At the HSE06 at r2SCAN's lattice level, Si_Al-Te_As in AlAs (charge 0, C3v symmetry, local vibrational mode: the 2nd highest of 3, mostly of atoms other than the defect's Si, 2-fold degenerate, in a phonon gap) (remark: its lab check passed, but had no case like this) shows a harmonic mode frequency ω (64-site supercell, Brillouin zone sampled at one point) of 306 cm⁻¹. At the r2SCAN+rVV10 level, the band of the rock of CH3 bonded to N (mixed with the antisymmetric deformation of CH3 bonded to N; the highest in wavenumber of 3 such; one mode per cell) at the reacting site after the step Si-H* + Mo(NtBu)2(NMe2)2 → Si-Mo(NtBu)2(NMe2)* + HNMe2 on H-terminated Si(100)-(2×1) (one H per dimer atom) (1.2 nm² cell) (remark: the product may have lower forms) shows a harmonic vibrational wavenumber ν̃ of 1269 cm⁻¹. According to rev-vdW-DF2, the band of the O-H stretch of OH bonded to Zr (the highest in wavenumber of 3 such; one mode per cell) at the reacting site before the step Zr-O-H* + Hf(NMe2)4 → Zr-O-Hf(NMe2)3* + HNMe2 (earlier: ZrCl4 binds at O-H and loses Cl as HCl, then H2O replaces the grafted group's Cl with OH, releasing HCl (three times)) on hydroxylated α-cristobalite SiO₂(101) (single silanols, 4.9 OH/nm²) (1.6 nm² cell) (remark: such values missed their lab check in r2SCAN+rVV10) has a harmonic vibrational wavenumber ν̃ of 3796 cm⁻¹. According to RPBE, C_S-V_S in tungstenite (WS₂) [P6₃/mmc] (2H polytype, at the measured lattice, charge -1, Cs but nearly C3v symmetry, local vibrational mode: the 3rd highest of 3) has an ω_harm of 557 cm⁻¹. According to r2SCAN+rVV10, the band of the Ga-O stretch of O bonded to Ga and Si (mixed with the antisymmetric Si-Cl stretch of Cl bonded to Si; one mode per cell) at the reacting site before the step O-H* + O-Si(SiCl3)Cl2* → (O)2Si(SiCl3)Cl* + HCl (earlier: Si2Cl6 binds at O-H and loses Cl as HCl; SiCl3 = trichlorosilyl) on amorphous InGaZnO₄ with a surface OH density of 6.9 nm⁻² (1.2 nm² cell) (remark: such values missed their lab check in r2SCAN+rVV10; one small patch, and a learned potential made the glass) has a harmonic vibrational wavenumber ν̃ of 577 cm⁻¹ and a harmonic wavenumber with deuterium substituted for hydrogen of 575 cm⁻¹. At the DFT-r2SCAN level, Be on In's site next to Mg on In's site in zinc-blende InP [F-43m] (charge 0, Cs symmetry, local vibrational mode: the 3rd highest of 11 found about its light atoms) (remark: the defect has a further local mode, which wasn't calculated; further local modes may be missing) shows an ω_harm of 398 cm⁻¹, a harmonic mode frequency ω (64-site supercell, Brillouin zone sampled at one point) of 396 cm⁻¹ and a harmonic mode frequency ω (defect Mg as ²⁶Mg instead of ²⁴Mg) of 390 cm⁻¹. At the DFT-PBEsol level, the band of the up-and-down vibration of H bonded to three Ir (mixed with the in-plane vibration of H bonded to three Ir; 2 modes per cell) at the reacting site after the step SiH3* → SiH2* + H* (earlier: SiH4 dissociates at its bond to H) on bare Ir(111) (1.0 nm² cell) (remark: such values missed their lab check in r2SCAN+rVV10; one H had left the Si atom beforehand, which the equation doesn't show; the product may have lower forms) shows an intensity-weighted harmonic frequency ΣI_iω_i/ΣI_i of 1333 cm⁻¹. According to r2SCAN+rVV10, the band of the scissor of SH2 bonded to Zn (2 modes per cell) at the reacting site after the step S-H* + HfCl4 → S-HfCl3* + HCl on mixed adlayer of H₂S, SH and H on sphalerite-structure ZnS(110), formed by adsorbing one molecule per top-layer Zn and dissociating a third of the molecules (1.2 nm² cell) (remark: the product may have lower forms) has an intensity-weighted harmonic frequency ΣI_iω_i/ΣI_i of 1156 cm⁻¹ and a harmonic wavenumber with deuterium substituted for hydrogen of 829 cm⁻¹.